Calculated properties

Sc3As2Se [P63/mmc, #194], +1.5% uniaxial strain along [0001]
functional: PET-OMat-S (machine-learned potential)
energy relative to the unstrained cell: 1.523 meV/atom
uniaxial stress, positive in tension: 1.577 GPa

KGaOS [Pmm2, #25], on the lattice of KGaOSe
functional: r2SCAN
density of states within about 0.2 eV of the Fermi level: 0.079 states/eV per atom

Si4Ge3Sn [Pmm2], +3% biaxial strain in the (010) plane
functional: PBEsol
energy relative to the unstrained cell: 20.33 meV/atom
mean in-plane stress, positive in tension: 4.650 GPa

Sr2GeS3 [C2/c], on the lattice of Sr2SnS3
functional: DD-r2SCANH
calculated band gap: 3.65 eV

ScCl3, sheet
functional: PBEsol
electron affinity: 4.24 eV

Sr2IrGe [R3m, #160]
functional: LDA
bulk modulus: 38 GPa

NaAs3O4I2 [Amm2, #38], at 2 GPa
functional: HSE06
lattice constant a: 5.141 Å
lattice constant b: 5.177 Å
lattice constant c: 12.74 Å
density: 5.538 g/cm³
mean distance to the nearest neighbour: 2.247 Å
shortest distance from O to its first shell of neighbours: 1.930 Å

Co6BGa2 [P-62m], spins alternating (0001) planes
functional: PBEsol+SOC
density of states within about 0.2 eV of the Fermi level: 1.815 states/eV per atom
largest spin moment on one atom: 0.001 μB
energy relative to the ferromagnetic start: 60.10 meV per Co atom

C16H16N2S4 [P-1], at 2 GPa
functional: rVV10
electron effective mass: 2.04 electron masses

C3H6S [P21/c], at 1.5 GPa
functional: rVV10
remark: without LO-TO splitting
highest zone-center phonon: 3043 cm⁻¹

BaLaKS3 [Cmcm, #63]
functional: PBEsol
remark: doubtful: the cell's symmetry or starting geometry may have kept it from a lower structure
calculated smallest direct gap: 2.290 eV

Ta3W3Mo2 [Cmm2, #35]
functional: HSE06
formation energy: -0.05 eV per atom

NbPd4Au3 [I4/mmm]
functional: r2SCAN
density: 14.24 g/cm³
mean distance to the nearest neighbour: 2.783 Å
lattice constant a: 4.043 Å
lattice constant c: 15.83 Å
mean distance from the Nb site to its 12 nearest neighbours: 2.793 Å

In3AlGa2P3Sb3 [P31m, #157], P31m order with 33% unlike pairs
functional: N12
energy relative to the P31m order with 67% unlike pairs: -0.215 meV/atom

MnPd5 [Amm2, #38], +1.5% uniaxial strain along [100]
functional: r2SCAN
volume: 15.0 Å³ per atom

TiCuB [R3m, #160]
functional: r2SCAN-L
density of states within about 0.2 eV of the Fermi level: 0.571 states/eV per atom
energy relative to the P-3m1 structure: 6.46 meV/atom

tantalum monoarsenide [I41md, #109], +2% uniaxial strain along [100]
functional: HISS
calculated band gap: 0.00 eV

In2AlSe4 [I-4, #82]
functional: r2SCAN
lattice constant a: 6.134 Å
lattice constant c: 10.91 Å
density: 4.631 g/cm³
mean distance to the nearest neighbour: 2.489 Å
shortest distance from In to its first shell of neighbours: 2.609 Å
longest distance from In to its first shell of neighbours: 2.827 Å

CsMnO2 [Fd-3m, #227]
functional: HSE06
remark: doubtful: it includes the strain energy of another functional's geometry
formation energy: -1.55 eV per atom

Mg3MoO6 [R3, #146]
functional: PBEsol
bulk modulus: 149 GPa

GaAl6P2As5 [Imm2, #44]
functional: PBEsol
hole mass (harmonic mean over directions): 0.265 m_e

CeFeC2 [Cc, #9]
functional: PBEsol
volume: 12.3 Å³ per atom

Mg5Pd4Pt [P4/mmm, #123]
functional: N12-SX
calculated band gap: 0.00 eV

NbWCo9Cu [R3m, #160]
functional: HSE06
remark: doubtful: the cell isn't fully relaxed
formation energy: 0.09 eV per atom